First-principles data

(10-10) 180° domain wall in wurtzite ZnO, IDB* (zigzag) inversion domain wall, biaxial strain -2% normal to the polar axis
functional: r²SCAN+rVV10
mean Zn bond length inside a domain: 1.954 angstrom
Zn mean bond length (domain wall): 1.950 angstrom
average Zn bond length at the saddle point of domain-wall motion: 1.944 angstrom

(31-40) 180° domain wall in wurtzite ZnS, IDB* structure, kink-kink separation 3.5 cells, kink-mediated wall motion using the existing kinks, ε<sub>biax</sub> = -2% (⊥ polar axis)
functional: r²SCAN+rVV10
mean Zn bond length inside a domain: 2.306 angstrom
Zn mean bond length (domain wall): 2.300 angstrom
average Zn bond length at the saddle point of domain-wall motion: 2.297 angstrom